{"compound": "the gas-phase ion-pair formation e⁻ + ReBr2 → ReBr⁺ + Br⁻ + e⁻", "method": "CCSD(T)//ωB97X-D3(BJ)", "remark": "not checked against measurements", "reaction threshold energy from thermochemistry at 0 K [eV]": 8.40}